DFT results

According to PET-OMat-S+D3(BJ) (machine-learned potential), Zn16Ga2Se3S6Te9 (P1) (close pair) has an interaction energy of the pair (negative for attraction) of -0.592 eV.
According to DFT (PBE), Cs2PdHgI6 (I4/mmm) has a density of 4.936 g/cm³, a mean distance to the nearest neighbour of 3.001 Å, a lattice constant a of 8.673 Å, a lattice constant c of 11.93 Å and a mean distance from I to its nearest neighbour of 2.676 Å.
According to DFT-LDA, Sc3GaN4 (Cmmm, #65) has a calculated band gap of 0.33 eV.
According to DFT (PBE), the (11-20) surface of Ga2Al3P4As (R3m) (3.9 Å film) has a surface energy of 0.61 J/m².